DFT results

Formula & Space group & Case & Functional & Remark & Result & observed \\
\hline
AlZn2MgCa & I-4m2 & neutral Al vacancy, 25-atom cell & HSE06 hybrid DFT & - & N(E) within ~0.4 eV of E_F 0.416 states/eV per atom & - \\
MoTe2 & P-6m2 & sheet, 3 layers & r2SCAN+rVV10 & - & calculated bandgap energy 1.05 eV & MoTe2 (phase not stated): optical gap = 1.1 eV (monolayer, direct gap) \\
Pb4Si4Ge5C3 & Imm2 & - & PET-MAD-S 1.6 (machine-learned potential) & - & incompressibility 65 GPa & - \\
MgGeNb2O8 & Cm & Sn substituting for Nb (site 2 of 2), 1 in 8 & LDA+U & - & cell spin magnetic moment 1 μB; largest atomic spin magnetic moment 0.699 μB & - \\
NaSe & P6_3/mmc & Cl atom occupying a Se lattice site, 1 in 16 & HSE06 hybrid DFT & doubtful: it includes the strain energy of another functional's geometry & energy of substitution -0.70 eV & - \\
Cs2MoOCl5 & I4mm & (100) surface, 3.6 Å film & HSE12s & - & net magnetic moment μ 0.11 μ_B/atom & - \\
HgPb2O2Cl2 & C2/m & freestanding sheet, 2 layers & TPSS & - & calculated E_g^dir 2.602 eV & - \\
CdNa2Br4 & Cmmm & neutral Cd on the Na site, 28-atom cell & DFT (PBEsol) & - & calculated largest gap near E_F 2.715 eV; calculated energy gap between occupied and unoccupied states 0.000 eV & - \\